First-principles data

Formula	Space group	Theory	Lattice constant a [Å]	Lattice constant b [Å]	Lattice constant c [Å]
Ba3Ti2SnO9	Cmm2	r2SCAN	5.696	17.09	4.122